Calculated properties

low-density non-crystalline InGaZnO4 (mass density 4.75 g/cm³), O atom (bonded to 1 In, 1 Ga and 1 Zn; 2.45 Å from the defect) at interstitial H (charge -1; as H on metal; nearest metals Ga at 1.6 Å, In at 2.3 Å, Zn at 2.7 Å, Ga at 3.0 Å and Ga at 3.0 Å) by DFT (r2SCAN) (remark: such values missed their lab check; a learned potential made the glass; usually not the lowest form at this charge; includes a lasting rearrangement of the glass) → C_Q(¹⁷O) 6.23 MHz, EFG tensor asymmetry 0.21
Lu-doped m-ZrO2 (P21/c), 6.25 cat% Lu, with 1.56% compensating O vacancies, lattice-matched to the polar phase's (001) plane under 0% biaxial strain, own minimum-energy orientation, cation disorder from a single Zr30Lu2O63 SQS by r²SCAN+rVV10 → mean net Bader charge of Lu 2.20 e, mean net Bader charge of Zr 2.68 e, mean net Bader charge of O -1.34 e